Crystal, Symmetry, Functional, Hole mass (along c) [m_e], Hole mass (along a) [m_e], Hole mass (along b) [m_e]
CuSmSrTe3, Cmcm, r2SCAN+rVV10, 0.36, 0.59, 1.2